DFT results

| Formula | Case | Method | Remark | Initial-state O 1s binding-energy shift (relative to its element's mean in the defect-free film) [eV] | Initial-state O 1s binding-energy shift (relative to the same atom without the defect) [eV] |
|---|---|---|---|---|---|
| amorphous InGaZnO4 (cooled at 3 K/ps) | O atom (bonded to 1 In, 1 Ga and 2 Zn; 2.25 Å from the defect) at interstitial H (charge -1; as H on metal; nearest metals Zn at 1.6 Å, Ga at 2.0 Å, Zn at 2.2 Å, Zn at 2.8 Å and Ga at 2.9 Å) | r2SCAN | not checked against measurements; a learned potential made the glass; usually not the lowest form at this charge; without the cell's charged background, about 0.2 eV higher per unit of positive charge; with the core hole its sign may differ | 0.51 | -0.12 |